First-principles data

1. (10-10)-oriented Sr3RhIn3Sn2 surface in P-62m, hexagonal, 13.3 Å thick: HSE06 hybrid DFT calculated electronic band gap 0.00 eV
2. Mg2Si in Pnma, (010) surface, 8.3 Å film: HSE06 hybrid DFT (remark: doubtful) calculated electronic band gap 0.31 eV; vs experimental value: bulk Mg2Si (cubic, Fm-3m): band gap = 0.77 eV
3. (0 1 0)-oriented Pb5Se3Te2 surface in Immm, orthorhombic, 6.3 Å thick: r2SCAN meta-GGA calculated electronic band gap 1.29 eV
4. Ba4Ag2N, (010) surface slab, slab thickness of about 12 Å, surface indexed in the ordered cell: DFT (PBEsol) calculated electronic band gap 0.00 eV
5. LaIn, (110) film, about 14 Å thick: HSE06 hybrid DFT calculated electronic band gap 0.00 eV
6. (1 0 0)-oriented MgScHf surface in P4/nmm, tetragonal, 7.9 Å thick: WC calculated electronic band gap 0.00 eV
7. (11-20)-oriented LaNiSi2 surface in R-3m, rhombohedral, 7.8 Å thick: HSE06 hybrid DFT calculated electronic band gap 0.00 eV
8. Hf5Fe4Cu in P4/mmm: r2SCAN meta-GGA calculated electronic band gap 0.00 eV
9. ZnTiO3 in Cmc2_1, orthorhombic: HISS calculated electronic band gap 4.86 eV; vs experimental value: ZnTiO3 (R-3): band gap = 3.1 eV
10. (11-20)-oriented Sc2AsSb surface in R-3m, rhombohedral, 3.9 Å thick: HSE06 hybrid DFT calculated electronic band gap 1.26 eV
11. (0001)-oriented Mg7In2 surface in P-31m, trigonal, 7.8 Å thick: HSE06 hybrid DFT calculated electronic band gap 0.00 eV
12. ScF3 in Pm-3m, cubic: evGW0@r²SCAN calculated electronic band gap 12.38 eV
13. Cd4ZnS5, (010) surface slab, t_film ≈ 10 Å, surface ∥ parent {110}_cubic: DFT (PBEsol) calculated electronic band gap 1.64 eV
14. (1 0 0)-oriented YbNi2Si2 surface in I4/mmm, tetragonal, 7.8 Å thick: DFT (PBEsol) calculated electronic band gap 0.00 eV
15. (1 1 0)-oriented Hf3Mn2Pd surface in P4/mmm, tetragonal, 6.7 Å thick: HSE06 hybrid DFT calculated electronic band gap 0.00 eV
16. Ni3Cu4 in C2/m, monoclinic: DFT-LDA calculated electronic band gap 0.00 eV
17. (0 1 0)-oriented CuVO3 surface in Cm, monoclinic, 9.4 Å thick: r2SCAN meta-GGA calculated electronic band gap 0.20 eV
18. (1 0 0)-oriented K4AgCl5 surface in I4, tetragonal, 19.1 Å thick: r2SCAN meta-GGA calculated electronic band gap 3.58 eV
19. Sc5Ru4Rh in P4/mmm, (110) surface, 9.0 Å film: HSE06 hybrid DFT calculated electronic band gap 0.00 eV
20. ZrPtSi in P-62m, hexagonal: HSE12 calculated electronic band gap 0.00 eV
21. (10-11)-oriented Pt4Ag surface in R-3m, rhombohedral, 4.8 Å thick: BEEF-vdW calculated electronic band gap 0.00 eV
22. (0 1 0)-oriented CaV2O6 surface in C2/c, monoclinic, 9.8 Å thick: HSE12 calculated electronic band gap 5.35 eV
23. MgTaRh2 in I4/mmm, tetragonal: DFT (PBEsol) calculated electronic band gap 0.00 eV
24. paolovite (Pd2Sn), (0 1 0)-oriented surface, 8.7 Å thick: HSE06 hybrid DFT calculated electronic band gap 0.00 eV; vs experimental value: bulk Pd2Sn (C37, Pnma): band gap = 0 eV (a metal, no gap)
25. K4ZnAsP in R3m, rhombohedral: DFT (PBEsol) calculated electronic band gap 0.86 eV
26. CaTi2WO8 in C2/m, (100) surface, 10.5 Å film: HSE06 hybrid DFT calculated electronic band gap 3.22 eV
27. Y2OBr2 in C2/m, monoclinic, 2D slab, 1-layer: HSE06+D3(BJ) calculated electronic band gap 0.45 eV
28. Ta3VSe10 in Pm, monoclinic: HSE06+D3 calculated electronic band gap 1.25 eV
29. (1 0 0)-oriented Sc4TiN4 surface in I4/m, tetragonal, 3.5 Å thick: HSE06 hybrid DFT calculated electronic band gap 0.00 eV
30. (1 0 0)-oriented BeHg3S4 surface in I-42m, tetragonal, 5.6 Å thick: HSE06 hybrid DFT calculated electronic band gap 2.02 eV
31. (11-20)-oriented Zr4SnC2Sb surface in P-6m2, hexagonal, 6.7 Å thick: HSE06 hybrid DFT calculated electronic band gap 0.00 eV
32. Ta2Co in I4/mcm, tetragonal: DFT (PBEsol) calculated electronic band gap 0.00 eV; vs experimental value: band gap = 0 eV (C16, a metal, no gap)